amorphous InGaZnO₄ cooled from the melt at 270 K/ps, Zn atom (bonded to 4 O; 2.40 Å from the defect) at interstitial H (charge -1; as a hydroxyl; nearest metals Zn at 2.4 Å, Ga at 2.4 Å, Ga at 2.5 Å, In at 2.7 Å and Zn at 2.7 Å) / LAK on r2SCAN geometries (remark: such values missed their lab check; a learned potential made the glass; the structure isn't a minimum in HSE06; it may ionize in a larger cell; metals trap two of the electrons, and in HSE06 such forms are almost never as stable as charge +1) / C_Q (e²qQ/h) of ⁶⁷Zn -15.0 MHz